DFT results

Formula & Case & Theory & Remark & Segregation energy relative to the middle of the film (negative if favorable) [eV per N] \\
\hline
a free-standing (111) film of 6 cation layers cut from polar orthorhombic (Pca21) Hf0.5Zr0.5O2 & polar axis c, Hf and Zr in alternate planes, with 1 × (OH⁻ added on the positive face and H⁺ added on the negative face), doped with 2 N for O and 1 O vacancy per 45 Å² cell, dopants in the outermost cation layer at the polarization's positive face & PBEsol on r2SCAN+rVV10 geometries & the same calculation in r2SCAN+rVV10 missed its lab check; includes a lasting rearrangement of the host & -0.898 \\